{"formula": "Ti3GeN2", "sg": "P6_3/mmc", "xc": "DFT (PBEsol)", "formation enthalpy [eV/atom]": -1.54}
{"formula": "PtCuRh4Sc2B2", "sg": "I4/mmm", "xc": "r²SCAN+SOC", "formation enthalpy [eV/atom]": -0.71}
{"formula": "AlNiPdZr", "sg": "F-43m", "xc": "mBEEF", "formation enthalpy [eV/atom]": -0.78}
{"formula": "SnMn2ZnO6", "sg": "R3", "xc": "DFT-LDA", "remark": "doubtful: it includes the strain energy of another functional's geometry", "formation enthalpy [eV/atom]": -1.78}